Simulation summary

the CHCHCCCH2CHC adsorbate on Ir(111) was studied in rev-vdW-DF2, where its minimum bond length from adsorbed-species carbon to surface iridium equals 1.95 Å and its longest C-C bond length in the adsorbate equals 1.51 Å.